## Li2Cu3Al (space group P-62m)
r2SCAN results
formation energy from the elements: -0.05 eV per atom